{"compound": "Bi2As2Se4TeS", "space_group": "No. 10", "method": "HSE06+D3(BJ)", "remark": "doubtful: it includes the strain energy of another functional's geometry", "alloy formation enthalpy from the R-3m parent compounds BiAsSe2Te and BiAsSe2S [meV per atom]": 7.926}